First-principles data

- tetragonal NaGdO<sub>2</sub> (sodium gadolinium oxide) (space group I4<sub>1</sub>/amd), (001)-oriented surface, outermost layer O, subsurface NaGd: r2SCAN meta-GGA surface energy 0.8 J/m²
- tetragonal AlN (aluminum nitride) (space group P4<sub>2</sub>/mnm), N-on-Al antisite: r2SCAN with HSE06 band edges zero phonon line (electron capture at charge 0) 2.67 eV, relaxation energy (electron capture at charge 0) 2.66 eV, mean phonon energy (electron capture at charge 0) 40 meV, lower bound on the Huang Rhys factor (electron capture at charge 0) 66.2, classical barrier to nonradiative capture (electron capture at charge 0) 0.00 eV